crystal & space group & system & method & remark & smallest-magnitude principal value of the ¹⁷O hyperfine tensor [MHz] & ¹⁷O HFC principal value Aii (second largest in magnitude) [MHz] & oxygen-17 hyperfine interaction tensor eigenvalue farthest from zero [MHz] & core correction A1c to the ¹⁷O Fermi-contact hyperfine coupling [MHz] \\
\hline
m-HfO2 & - & F_O-Ca_Hf pair, charge 0, spin 1/2, on the O site with 3 Hf at a mean 2.08 Å, about C1 symmetry, nucleus: O with 2 Hf at 2.04 to 2.12 Å, 1 O at 2.13 Å and 1 Ca at 2.35 Å, with the most spin & HSE06 & this charge is never the stable one & 49.7 & 51.5 & -242 & 83.6 \\
rutile GeO2 & P4_2/mnm & point defect Cu_Ge, charge +1, spin 2, about C2v symmetry, nucleus: O with 3 Ge at 1.89 to 1.90 Å, 3.43 Å from the atom with the most spin, mean of 4 alike & HSE06 & - & 0.59 & 0.83 & -3.54 & 1.11 \\
β-Ga2O3 & - & Mg_Ga-Al_Ga pair, charge +1, spin 1, on the Ga site with 6 O at a mean 2.00 Å and the Ga site with 6 O at a mean 2.00 Å, about C1 symmetry, nucleus: O with 1 Ga at 1.93 Å, 1 Al at 2.00 Å and 1 Mg at 2.16 Å, 3.23 Å from the atom with the most spin & HSE06 & - & 37.0 & 37.8 & -154 & 54.1 \\
bixbyite In2O3 & Ia-3 & Al on In's site next to Mo on In's site, charge +1, spin 1, on the In site with 6 O at a mean 2.18 Å and the In site with 6 O at a mean 2.19 Å, about C1 symmetry, nucleus: O with 1 Mo at 2.01 Å, 1 Al at 2.15 Å and 2 In at 2.25 to 2.28 Å, 2.01 Å from the atom with the most spin & HSE06 & - & 2.29 & -5.25 & 6.66 & 0.47 \\
monoclinic ZrO2 & P21/c & Y on Zr's site next to a vacancy of O, charge 0, spin 1/2, on the O site with 3 Zr at a mean 2.09 Å, about C1 symmetry, nucleus: O with 4 Zr at 2.09 to 2.27 Å, 4.99 Å from the atom with the most spin & HSE06 & - & -5.07 & -5.17 & -9.17 & 0.80 \\